## triclinic MgB3O3(OH)5·5H2O [P-1]
r2SCAN with spin–orbit coupling results
valence-band spin splitting: 0.00 meV
k-linear spin-splitting coefficient of the valence band: 0.00 eV Å
SOC-induced conduction-band spin splitting: 0.00 meV
conduction-band spin-splitting coefficient α: 0.00 eV Å

## Nb3Ni5Sb5 [C2]
r2SCAN with spin–orbit coupling results
valence-band spin splitting: 7 meV
k-linear spin-splitting coefficient of the valence band: 0.14 eV Å
SOC-induced conduction-band spin splitting: 13 meV

## monoclinic KAg(NO3)2 [P21/c]
r2SCAN with spin–orbit coupling results
valence-band spin splitting: 0.00 meV
k-linear spin-splitting coefficient of the valence band: 0.00 eV Å
SOC-induced conduction-band spin splitting: 0.00 meV
conduction-band spin-splitting coefficient α: 0.00 eV Å

## monoclinic GeBr2F10 [P21/c]
r2SCAN with spin–orbit coupling results
valence-band spin splitting: 0.00 meV
k-linear spin-splitting coefficient of the valence band: 0.00 eV Å
SOC-induced conduction-band spin splitting: 0.00 meV
conduction-band spin-splitting coefficient α: 0.00 eV Å

## Rb3TiF7 [P4/mbm]
r2SCAN with spin–orbit coupling results
valence-band spin splitting: 0.00 meV
k-linear spin-splitting coefficient of the valence band: 0.00 eV Å
SOC-induced conduction-band spin splitting: 0.00 meV
conduction-band spin-splitting coefficient α: 0.00 eV Å

## monoclinic Bi3InSe6 [P21/m]
r2SCAN with spin–orbit coupling results
valence-band spin splitting: 0.00 meV
k-linear spin-splitting coefficient of the valence band: 0.00 eV Å
SOC-induced conduction-band spin splitting: 0.00 meV
conduction-band spin-splitting coefficient α: 0.00 eV Å

## monoclinic C12H15N3O7S [P21]
r2SCAN with spin–orbit coupling results
valence-band spin splitting: 0.00 meV
SOC-induced conduction-band spin splitting: 0.00 meV

## monoclinic K3Cr4O12(PO4) [Cc]
r2SCAN with spin–orbit coupling results
valence-band spin splitting: 0.00 meV
SOC-induced conduction-band spin splitting: 0.00 meV

## rhombohedral Sr2NAt [R-3m]
r2SCAN with spin–orbit coupling results
valence-band spin splitting: 0.00 meV
k-linear spin-splitting coefficient of the valence band: 0.00 eV Å
SOC-induced conduction-band spin splitting: 0.00 meV
conduction-band spin-splitting coefficient α: 0.00 eV Å

## orthorhombic Na3NiH5 [Cmcm]
r2SCAN with spin–orbit coupling results
valence-band spin splitting: 0.00 meV
k-linear spin-splitting coefficient of the valence band: 0.00 eV Å
SOC-induced conduction-band spin splitting: 0.00 meV
conduction-band spin-splitting coefficient α: 0.00 eV Å

## monoclinic C13H12ClN3O4 [C2/c]
r2SCAN with spin–orbit coupling results
valence-band spin splitting: 0.00 meV
k-linear spin-splitting coefficient of the valence band: 0.00 eV Å
SOC-induced conduction-band spin splitting: 0.00 meV
conduction-band spin-splitting coefficient α: 0.00 eV Å

## RbK2LuV2O8 [P-3m1]
r2SCAN with spin–orbit coupling results
valence-band spin splitting: 0.00 meV
k-linear spin-splitting coefficient of the valence band: 0.00 eV Å
SOC-induced conduction-band spin splitting: 0.00 meV
conduction-band spin-splitting coefficient α: 0.00 eV Å

## C15H11ClO2 [P-1]
r2SCAN with spin–orbit coupling results
valence-band spin splitting: 0.00 meV
k-linear spin-splitting coefficient of the valence band: 0.00 eV Å
SOC-induced conduction-band spin splitting: 0.00 meV
conduction-band spin-splitting coefficient α: 0.00 eV Å

## orthorhombic CuInS2 [Pna21]
r2SCAN with spin–orbit coupling results
valence-band spin splitting: 0.00 meV
SOC-induced conduction-band spin splitting: 0.00 meV
conduction-band spin-splitting coefficient α: 0.06 eV Å

## monoclinic KSO2Cl [P21]
r2SCAN with spin–orbit coupling results
valence-band spin splitting: 8 meV
SOC-induced conduction-band spin splitting: 2 meV

## tetragonal CuAl5Se8 [P-42m]
r2SCAN with spin–orbit coupling results
valence-band spin splitting: 0.00 meV
SOC-induced conduction-band spin splitting: 0.00 meV

## orthorhombic CsUTaO6 [Imma]
r2SCAN with spin–orbit coupling results
valence-band spin splitting: 0.00 meV
k-linear spin-splitting coefficient of the valence band: 0.00 eV Å
SOC-induced conduction-band spin splitting: 0.00 meV
conduction-band spin-splitting coefficient α: 0.00 eV Å

## monoclinic AgHfVO5 [C2/c]
r2SCAN with spin–orbit coupling results
valence-band spin splitting: 0.00 meV
k-linear spin-splitting coefficient of the valence band: 0.00 eV Å
SOC-induced conduction-band spin splitting: 0.00 meV
conduction-band spin-splitting coefficient α: 0.00 eV Å

## orthorhombic Cs(NH3)2NH2 [C2221]
r2SCAN with spin–orbit coupling results
valence-band spin splitting: 0.00 meV
SOC-induced conduction-band spin splitting: 0.00 meV

## orthorhombic RbLi6(BO3)2F [Pnma]
r2SCAN with spin–orbit coupling results
valence-band spin splitting: 0.00 meV
k-linear spin-splitting coefficient of the valence band: 0.00 eV Å
SOC-induced conduction-band spin splitting: 0.00 meV
conduction-band spin-splitting coefficient α: 0.00 eV Å

## tetragonal RbAg2SbSe4 [I-42m]
r2SCAN with spin–orbit coupling results
valence-band spin splitting: 0.00 meV
k-linear spin-splitting coefficient of the valence band: 0.10 eV Å
SOC-induced conduction-band spin splitting: 0.00 meV

## tetragonal Ba2OF2 [P42/mcm]
r2SCAN with spin–orbit coupling results
valence-band spin splitting: 0.00 meV
k-linear spin-splitting coefficient of the valence band: 0.00 eV Å
SOC-induced conduction-band spin splitting: 0.00 meV
conduction-band spin-splitting coefficient α: 0.00 eV Å

## LiBH4 phase III
r2SCAN with spin–orbit coupling results
valence-band spin splitting: 0.00 meV
SOC-induced conduction-band spin splitting: 0.00 meV

## SrGaH5 [Pnma]
r2SCAN with spin–orbit coupling results
valence-band spin splitting: 0.00 meV
k-linear spin-splitting coefficient of the valence band: 0.00 eV Å
SOC-induced conduction-band spin splitting: 0.00 meV
conduction-band spin-splitting coefficient α: 0.00 eV Å

## monoclinic Ba2SnSe2S2 [P21/m]
r2SCAN with spin–orbit coupling results
valence-band spin splitting: 0.00 meV
k-linear spin-splitting coefficient of the valence band: 0.00 eV Å
SOC-induced conduction-band spin splitting: 0.00 meV
conduction-band spin-splitting coefficient α: 0.00 eV Å

## triclinic PdB2S4O16 [P-1]
r2SCAN with spin–orbit coupling results
valence-band spin splitting: 0.00 meV
k-linear spin-splitting coefficient of the valence band: 0.00 eV Å
SOC-induced conduction-band spin splitting: 0.00 meV
conduction-band spin-splitting coefficient α: 0.00 eV Å

## tetragonal BaCdCl4 [P4/nbm]
r2SCAN with spin–orbit coupling results
valence-band spin splitting: 0.00 meV
k-linear spin-splitting coefficient of the valence band: 0.00 eV Å
SOC-induced conduction-band spin splitting: 0.00 meV
conduction-band spin-splitting coefficient α: 0.00 eV Å

## Cs2TlAs [Amm2]
r2SCAN with spin–orbit coupling results
valence-band spin splitting: 82 meV
SOC-induced conduction-band spin splitting: 130 meV

## orthorhombic CsLaBeSe3 [Cmcm]
r2SCAN with spin–orbit coupling results
valence-band spin splitting: 0.00 meV
k-linear spin-splitting coefficient of the valence band: 0.00 eV Å
SOC-induced conduction-band spin splitting: 0.00 meV
conduction-band spin-splitting coefficient α: 0.00 eV Å

## orthorhombic Sr2HgP2 [Cmc21]
r2SCAN with spin–orbit coupling results
valence-band spin splitting: 0.00 meV
k-linear spin-splitting coefficient of the valence band: 0.28 eV Å
SOC-induced conduction-band spin splitting: 0.00 meV
conduction-band spin-splitting coefficient α: 0.12 eV Å

## hexagonal Ba2InAlO5 [P63/mmc]
r2SCAN with spin–orbit coupling results
valence-band spin splitting: 0.00 meV
k-linear spin-splitting coefficient of the valence band: 0.00 eV Å
SOC-induced conduction-band spin splitting: 0.00 meV
conduction-band spin-splitting coefficient α: 0.00 eV Å

## Ge4Se3S [P-1]
r2SCAN with spin–orbit coupling results
valence-band spin splitting: 0.00 meV
k-linear spin-splitting coefficient of the valence band: 0.00 eV Å
SOC-induced conduction-band spin splitting: 0.00 meV
conduction-band spin-splitting coefficient α: 0.00 eV Å